* HfZrO4 [P-1], Ag on Hf's site, an ordered alloy: DFT (r2SCAN) minimum Ag–O interatomic distance in charge state +1 1.98 Å, Ag off-site displacement, q = +1 0.62 Å, minimum Ag–O interatomic distance in charge state -3 2.25 Å, Ag off-site displacement, q = -3 0.11 Å
* tetragonal PbTiO3 [P4mm], Ag on Pb's site: DD-RSH-CAM (remark: this charge state isn't settled) minimum Ag–O interatomic distance in charge state +1 1.94 Å, Ag off-site displacement, q = +1 1.29 Å, minimum Ag–O interatomic distance in charge state -1 2.57 Å, Ag off-site displacement, q = -1 0.04 Å
* magnesium aluminum oxide spinel [No. 227], Ag$_\text{i}$ center: hybrid DFT (HSE06) minimum Ag–O interatomic distance in charge state +3 2.06 Å, minimum Ag–O interatomic distance in charge state +2 1.98 Å, minimum Ag–O interatomic distance in charge state +1 2.00 Å, minimum Ag–O interatomic distance in charge state -1 2.16 Å
* Aurivillius-phase SBT [No. 36], Ag$_\text{Bi}$ center: DFT (r2SCAN) minimum Ag–O interatomic distance in charge state -2 2.39 Å, Ag off-site displacement, q = -2 0.12 Å